Computed values

## YSc2Al (Immm, orthorhombic)
r2SCAN results
resistivity times mean free path along worst axis: 22.6 ×10⁻¹⁶ Ω m²

## RuAgSb6 (C2/m, monoclinic)
r²SCAN+rVV10 results
resistivity times mean free path along worst axis: 53.1 ×10⁻¹⁶ Ω m²

## V5Ru6Pd (Immm, orthorhombic)
r2SCAN results
resistivity times mean free path along worst axis: 20.9 ×10⁻¹⁶ Ω m²
spin polarisation of current: 17 %

## Hf3Pd2Zn7 (R-3m, rhombohedral)
r2SCAN results
resistivity times mean free path along worst axis: 15.2 ×10⁻¹⁶ Ω m²
spin polarisation of current: -5 %

## LaYCuZn (P4mm, tetragonal)
r2SCAN results
resistivity times mean free path along worst axis: 18.5 ×10⁻¹⁶ Ω m²
spin polarisation of current: -7 %

## Mg4ZnTa3N8 (R-3m, rhombohedral)
r2SCAN results
resistivity times mean free path along worst axis: 33.6 ×10⁻¹⁶ Ω m²

## La2RhZn7 (P-4m2, tetragonal)
r2SCAN results
resistivity times mean free path along worst axis: 23.2 ×10⁻¹⁶ Ω m²

## La2Ni3AuGe4 (P-4m2, tetragonal)
r2SCAN results
resistivity times mean free path along worst axis: 20.7 ×10⁻¹⁶ Ω m²

## Pr2Bi (I4/mmm)
r²SCAN+rVV10 results
resistivity times mean free path along worst axis: 44.8 ×10⁻¹⁶ Ω m²
spin polarisation of current: 34 %

## SrCaPtZn (Amm2)
r2SCAN results
resistivity times mean free path along worst axis: 25.4 ×10⁻¹⁶ Ω m²

## Sc6SiP2Se3 (C2/m, monoclinic)
r2SCAN results
resistivity times mean free path along worst axis: 25.5 ×10⁻¹⁶ Ω m²

## La2NiBeI (P-6m2, hexagonal)
r²SCAN+rVV10 results
resistivity times mean free path along worst axis: 537 ×10⁻¹⁶ Ω m²
spin polarisation of current: -34 %